| Compound | Case | Functional | Result |
|---|---|---|---|
| bare TiN(111), ending in Ti | recoil ejection of N from the surface, N sitting 1.14 Å below the top atom, 6-fold coordinated to substrate Ti, one run after a 9.892 eV kick straight out along the normal, lateral cell area 0.93 nm², 0 K | r²SCAN molecular dynamics | magnetisation integrated within the N's atomic spheres at t = 4.73 fs 0.01 μB; magnetisation integrated within the N's atomic spheres at t = 10.02 fs 0.02 μB; magnetisation integrated within the N's atomic spheres at t = 14.6 fs 0.02 μB; magnetisation integrated within the N's atomic spheres at t = 19.8 fs 0.01 μB; magnetisation integrated within the N's atomic spheres at t = 24.27 fs 0.03 μB; magnetisation integrated within the N's atomic spheres at t = 30.63 fs 0.79 μB |
| substrate-free single-layer h-BN | recoil ejection of N from the surface, initial kinetic energy 20.71 eV on the highest N atom (N-B bonds to the surface: 3), velocity 25° from the outward normal at a random open azimuth, 4.06 nm² cell, 0 K, one trajectory | r²SCAN molecular dynamics | magnetisation integrated within the N's atomic spheres at t = 39.62 fs 1.73 μB; magnetisation integrated within the N's atomic spheres at t = 49.08 fs 1.85 μB |